crystal, space group, method, formation energy from the elements [eV/atom]
Pd₃Ag₃Zn₂Al₄, "P3̄m1, No. 164", revTPSS, -0.4